formula, symmetry, functional, result
F5NaORb2V, "I4mm, No. 107", r2SCAN+U shifted to the HSE06 gap, refractive index at long wavelengths 1.55; electronic permittivity 2.39; refractive index at 589 nm 1.56; birefringence at long wavelengths 0.154; birefringence at 589 nm 0.167; Abbe number 57
Li2EuGeSe2S2, C2, r2SCAN, net magnetic moment 0.0 μB/atom
CaAg2Zn, Pnma, r2SCAN, absorption of a small sphere in water (400 to 700 nm) 27 μm²/μm³; absorption of a small sphere in water (700 to 1350 nm) 3.6 μm²/μm³
FeK3O8V2, "P-3m1, No. 164", r2SCAN+U, "electrons per atom (filled shells, K 3p) 6.0; band centre from the valence band top (filled shells, K 3p) -11.31 eV; electrons per atom (filled shells, Fe 3d) 5.6; band centre from the valence band top (filled shells, Fe 3d) -5.71 eV; electrons per atom (filled shells, V 3d) 3.0; band centre from the valence band top (filled shells, V 3d) -2.91 eV"